Computed values

Compound, Symmetry, System, Theory, Valence band maximum below the vacuum level [eV]
CdHgTe2, Pnma, "(100) surface, 11.6 Å film", r²SCAN, 5.38
ordered In0.25Al0.75P0.75As0.25(010) surface, Cm, d_slab = 4.0 Å, r2SCAN+D3(BJ)-ATM, 6.04